At the r²SCAN+U level, iron tetrafluoride (FeF4) (P2_12_12_1, orthorhombic) shows a Fe magnetic moment of 3.21 Bohr magnetons.
According to r²SCAN, NbMn2Co3 (Cmmm) has a Nb magnetic moment of -0.31 Bohr magnetons.
At the r²SCAN+rVV10 level, KCaPuCl6 (P-31c) shows a Pu magnetic moment of 4.71 Bohr magnetons.
According to r²SCAN+U, the silver plutonium chloride Ag2PuCl6 (P4_2/mnm, tetragonal) has an Ag magnetic moment of -0.04 Bohr magnetons and a Pu magnetic moment of 3.98 Bohr magnetons.